Calculated properties

Measurements on LiBr (Fm-3m) find a cohesive energy of 622.48 kJ/mol (298.15 K, atomisation enthalpy at 298 K). When wurtzite LiBr (space group P63mc) is calculated with diffusion Monte Carlo on cohesion (with LDA's fixed nodes), the cohesive energy E$_{coh}$ from diffusion quantum Monte Carlo is 3.31 eV per atom.

When tetragonal In$_{3}$AgSb$_{2}$Te$_{2}$ (space group P$\bar{4}$m2, No. 115) is calculated with r2SCAN+rVV10, the calculated minimum direct band gap is 0.10 eV.

We ran r²SCAN on La2PtSi3 (space group P6/mmm) and found that its ΔH$_{f}$ is -1.1 eV per atom.

When tetragonal Tl$_{2}$TeBr$_{4}$ (space group I4/mmm, No. 139) is calculated with r2SCAN+rVV10, the K$_{0}$ is 17 GPa.